Calculated properties

[r2SCAN] Y2IrGa3 (P63/mmc): site moments (Y) = 0.08 μB, site moments (Ir) = -0.04 μB